DFT results

## rocksaline MoMgN2
r²SCAN results
ρ: 6.39 g/cm3
atomisation energy per atom: 5.30 eV atom⁻¹

## Bi3Pd3Cs2 in P-6m2, No. 187, no spin
r2SCAN+rVV10 results
mean atomic volume: 33.7 Å³ per atom

## In7Nb2C in R-3m, No. 166, wavelength: 633, thickness: 10
GGA-PBEsol results
b* value: 1
CIELAB chroma C*ab: 1
flat-surface absorptance averaged over the solar spectrum: 22 %
light transmittance τv of a layer of thickness 10 nm under daylight illumination: 13 %
spectral width of the hyperbolic region: 0.00 eV
reflectance difference between polarizations at 633 nm: 1 points

## Li5H in R-3m
linear response in PBEsol results
electron-phonon coupling constant: 0.59